Simulation summary

formula; case; theory; remark; result
amorphous InGaZnO4; "Zn atom (bonded to 4 O; 3.61 Å from the defect) at an O vacancy holding one H (charge -1; as H on metal; the missing O was bonded to 2 Ga and 1 Zn; nearest metals Ga at 1.6 Å, Zn at 1.6 Å, Ga at 1.9 Å, Zn at 3.6 Å and Ga at 3.8 Å)"; r2SCAN; "such values missed their lab check; a learned potential made the glass; metals trap two of the electrons, and in HSE06 such forms are almost never as stable as charge +1; includes a lasting rearrangement of the glass"; "⁶⁷Zn NMR quadrupolar coupling parameter C_Q 17.2 MHz; quadrupolar asymmetry 0.75"
a-InGaZnO (In:Ga:Zn = 1:1:4); Zn atom (bonded to 4 O at 1.90 to 2.06 Å) (the higher in coupling of 2 such), defect-free, melt-quenched sample 2; HSE06 on r²SCAN geometries; "such values missed their lab check; a learned potential made the glass"; ⁶⁷Zn NMR quadrupolar coupling parameter C_Q 19.7 MHz
amorphous ternary oxide containing indium and zinc in a mole ratio of 1 to 3; "Zn atom (bonded to 3 O; to 4 O without the defect; 1.54 Å from the defect) at an O vacancy (charge 0; the missing O was bonded to 4 Zn; nearest metals Zn at 1.5 Å, Zn at 1.9 Å, Zn at 2.2 Å, Zn at 2.3 Å and Zn at 3.3 Å)"; LAK on r²SCAN geometries; "such values missed their lab check; a learned potential made the glass; includes a lasting rearrangement of the glass"; ⁶⁷Zn NMR quadrupolar coupling parameter C_Q 18.3 MHz
a-InGaZnO (In:Ga:Zn = 1:1:2); "Zn atom (bonded to 4 O; 3.87 Å from the defect) at an O vacancy holding one H (charge -1; as H on metal; the missing O was bonded to 1 In, 1 Ga and 2 Zn; nearest metals Zn at 2.0 Å, Ga at 2.0 Å, In at 2.1 Å, Zn at 2.3 Å and Zn at 3.4 Å)"; LAK on r²SCAN geometries; "such values missed their lab check; a learned potential made the glass; it may ionize in a larger cell; metals trap two of the electrons, and in HSE06 such forms are almost never as stable as charge +1"; ⁶⁷Zn NMR quadrupolar coupling parameter C_Q 18.0 MHz
amorphous ternary oxide containing indium and zinc in a mole ratio of 1 to 1; Zn atom (bonded to 4 O at 1.94 to 2.09 Å) (the lower in coupling of 2 such), defect-free, melt-quenched sample 1; r²SCAN with semicore states; "such values missed their lab check; a learned potential made the glass"; ⁶⁷Zn NMR quadrupolar coupling parameter C_Q 16.1 MHz
a-InGaZnO (In:Ga:Zn = 1:3:6); "Zn atom (with a share of the trapped electrons; neighbours O at 1.94, 1.94 and 2.37 Å; nearest metal Ga at 2.36 Å; 1.82 Å from the defect) at an O vacancy holding one H (charge -1; as H on metal; the missing O was bonded to 2 Ga and 2 Zn; nearest metals Ga at 1.3 Å, Zn at 1.8 Å, Zn at 2.0 Å, Zn at 3.1 Å and Ga at 3.6 Å)"; HSE06 on r²SCAN geometries; "such values missed their lab check; a learned potential made the glass; metals trap two of the electrons, and in HSE06 such forms are almost never as stable as charge +1; includes a lasting rearrangement of the glass"; "⁶⁷Zn NMR quadrupolar coupling parameter C_Q 39.9 MHz; quadrupolar asymmetry 0.67"
a-InGaZnO (In:Ga:Zn = 4:2:3); Zn atom (bonded to 5 O at 1.94 to 2.42 Å), defect-free, melt-quenched sample 2; r2SCAN; "such values missed their lab check; a learned potential made the glass; the sign means little, as η is near 1"; "⁶⁷Zn NMR quadrupolar coupling parameter C_Q -16.7 MHz; quadrupolar asymmetry 0.97"